First-principles data

| crystal | space group | theory | refractive index at long wavelengths | electronic permittivity | refractive index at 589 nm | birefringence at long wavelengths | birefringence at 589 nm | onset of direct absorption at 1 per μm [eV] |
|---|---|---|---|---|---|---|---|---|
| AgPdAs2O7 | C2 | r2SCAN shifted to the HSE06 gap | 2.53 | 6.39 | 2.81 | 0.339 | 0.561 | 1.47 |